Simulation summary

compound  symmetry  system  method  result  experiment
FeSb₃ skutterudite  -  -  DFT-PBE  lattice constant a 9.183 Å  a = 9.212 Å (skutterudite)
rock-salt RbF  Fm-3m  Cl substituting for F, 1 in 16  DFT-PBEsol  lattice constant a 5.682 Å; mean distance from the doped site to its 6 nearest neighbours 3.030 Å; change in volume per atom 3.926 %  -